DFT results

compound, system, theory, remark, smallest bonded Sb–Cl distance [angstrom], longest Sb–Cl bond [angstrom], distance from adsorbate Sb to the bonded surface O atom [angstrom], height h above the top non-H atom of the adsorbate-free slab [angstrom]
(0001)-oriented α-Al2O3 with its surface hydroxylated to 15.3 bridging OH per nm², "Sb atom (in Cl2Sb; bonded to 2 Cl, and to O of the surface) of the adsorbed product of the step O-H* + SbCl3 → O-SbCl2* + HCl, coverage 0.73 × 10¹⁴ cm⁻²", r²SCAN+rVV10, the product may have lower forms, 2.46, 2.47, 1.95, 1.8